Calculated properties

Calculations on Ruddlesden-Popper Ca<sub>2</sub>MnO<sub>4</sub> (space group I4<sub>1</sub>/acd) with r2SCAN+U yield a vibrational Helmholtz energy A<sub>vib</sub> at 50 K of 65 meV/atom, a vibrational Helmholtz energy A<sub>vib</sub> at 100 K of 63 meV/atom, a vibrational Helmholtz energy A<sub>vib</sub> at 200 K of 55 meV/atom, a vibrational Helmholtz energy A<sub>vib</sub> at 298 K of 39 meV/atom, a vibrational Helmholtz energy A<sub>vib</sub> at 600 K of -45 meV/atom and a vibrational Helmholtz energy A<sub>vib</sub> at 1000 K of -214 meV/atom.